DFT results

| compound | space group | case | theory | result |
|---|---|---|---|---|
| ordered TiSe1.25S0.75 | Pm | - | rVV10 | E_form -1.2 eV atom⁻¹ |
| C6H2Br2N2O | P212121 | at 1 GPa | r2SCAN+D3(BJ)-ATM | directionally averaged hole effective mass (harmonic mean) 5.261 m_e |
| In2Al2NAs3 | Pmm2 | ε_[001] = -2%, uniaxial | r²SCAN | d_max from Al to its first coordination shell 1.898 Å; average transverse strain 0.710 % |
| Sr2Cu2O5 | Pbam | -2% uniaxial strain along [001] | PET-OMAD-S (machine-learned potential) | average volume per atom 12 Å³ per atom |
| AgNiSn | F-43m | - | WC | E_form 0.0 eV atom⁻¹ |
| ordered ZnGa1.5Al0.5In | Immm | - | PBEsol | lowest optical-branch frequency at the BZ center (negative for an imaginary mode) 22.68 1/cm |
| NiIn4 | Im-3m | - | HSEsol | second-order elastic constant C11 139.0 GPa; second-order elastic constant C12 38.75 GPa; second-order elastic constant C44 12.00 GPa |
| BaAu2SiS3Se | C2 | C2-ordered, unlike-pair fraction 40% | HSE06 | E_form -0.9 eV atom⁻¹ |
| NiAl3 | Pmmm | +1.6% biaxial strain in the (001) plane, other dimensions held | r²SCAN | average nearest-neighbor distance ⟨dNN⟩ 2.628 Å; minimum distance from Ni to its nearest neighbors 2.654 Å; d_max from Ni to its first coordination shell 2.828 Å |
| Y6In3O2 | I4/mmm | +1.6% biaxial strain in the (001) plane | MACE-MPA-0 (machine-learned potential) | strain energy Es 4.472 meV/atom; average in-plane stress (σxx + σyy)/2 (tensile > 0) 1.773 GPa |
| ordered Ta1.5Nb0.5Mo | I4/mmm | +1% equibiaxial strain in (001), other strain components zero | r²SCAN | near-Fermi-level density of states (DOS, window half-width ≈ 0.4 eV) 1.000 states/eV per atom; strain energy Es 4.914 meV/atom; average in-plane stress (σxx + σyy)/2 (tensile > 0) 4.780 GPa |
| SrBa2YTe4 | P2/m | - | MACE-MPA-0 (machine-learned potential) | shear modulus (VRH average) 21.65 GPa; modulus of elasticity (Hill average) 54.12 GPa; Hill-averaged Poisson ratio 0.250; polycrystalline longitudinal sound velocity 3.515 km s⁻¹; shear sound speed (polycrystalline) 2.030 km s⁻¹; Debye temperature from elastic constants 199.6 K |